Computed values

Crystal	Space group	Method	Result
Bi2 Po3	R-3m, no. 166	HSE06 hybrid DFT	calculated Eg 0.00 eV
F6 Mo1 Tl2	P-3m1, no. 164	r2SCAN+U	density 6.84 g/cm3; energy relative to competing phases 5 meV/atom
C4 Si1 Ti6	Cmcm, no. 63	r2SCAN meta-GGA	formation energy -0.95 eV/atom
Ni2 O9 V4	C2/c, no. 15	r2SCAN+U+rVV10	elastic shear modulus 89 GPa; Young's modulus 234 GPa